We ran PET-OMat-S (machine-learned potential) on orthorhombic HfTi2VO8 (#65) (-0.8% (010) biaxial strain) and found that its volume per atom is 11.0 Å3/atom.
We ran LDA on Co3NiSi8 (R-3m) (+0.5% uniaxial strain along [11-20]) and found that its density of states within about 0.4 eV of the Fermi energy is 0.283 states/eV per atom.
We ran Stillinger-Weber (force field) on rhombohedral Cd4Zn3SeTe6 (#160) and found that its K_0 is 49 GPa.
When trigonal SrCd2F6 (#164) (fixed SrCa2F6 cell) is calculated with SevenNet-l3i5 (machine-learned potential), the Voigt–Reuss–Hill shear modulus is 25.81 GPa, the VRH Young's modulus is 70.06 GPa, the elastic tensor component C11 is 111.4 GPa, the elastic tensor component C12 is 63.92 GPa, the elastic tensor component C13 is 67.89 GPa and the elastic tensor component C33 is 114.0 GPa.